Calculated properties

Ca4PdCu3 [Pmm2] / r²SCAN / shear modulus 22 GPa / E-modulus 55 GPa
Hf$_{3}$C$_{2}$O(310) [C2/m] / r²SCAN / surface energy 1.81 J/m²
Zr$_{3}$GeO$_{8}$ [I$\bar{4}$2m] / HSE / static dielectric constant ε$_{0}$ 22.8
Cu$_{2}$ZnGeTe$_{3}$S(110) [Cm] / r2SCAN+rVV10 / surface energy 0.56 J/m²